Simulation summary

When Ti2Al5Ag in Amm2 is calculated with PET-OMat-S (machine-learned potential), the aggregate shear-wave velocity V_S is 3.772 km s⁻¹ and the Debye temperature from elastic constants is 494.7 K.